Simulation summary

## CuSn2 [Fm-3m]
vdW-DF2 results
remark: doubtful
electronic density of states near the Fermi level (within about 0.2 eV): 0.646 states/eV per atom
mean Fermi velocity ⟨v<sub>F</sub>⟩: 9.248 10⁵ m/s